At the r²SCAN level, Sc₂CoSn₂ (C2/m) shows a largest spin moment within a sphere of 0.94 μB.